Simulation summary

[r²SCAN+rVV10] H-covered Ge(110), neutral Ga atom on Ge's site, 1.36 nm² cell (remark: this method missed its lab check): segregation energy from the sixth atomic layer to the top atomic layer (negative if favourable) = 0.28 eV, segregation energy from the sixth atomic layer to the second atomic layer (negative if favourable) = 0.09 eV, segregation energy from the sixth atomic layer to the third atomic layer (negative if favourable) = 0.04 eV, segregation energy from the sixth atomic layer to the fourth atomic layer (negative if favourable) = 0.00 eV, segregation energy from the sixth atomic layer to the top atomic layer, with that site's H gone to the gas as ½ H2 (negative if favourable) = 0.12 eV